Computed values

* AgCu2FrSe2 (C2/m), +2% (010) biaxial strain, out-of-plane dimension fixed: r²SCAN+D3(BJ) strain energy per atom 3.233 meV/atom, mean in-plane stress σ_∥ (positive = tensile) 0.783 GPa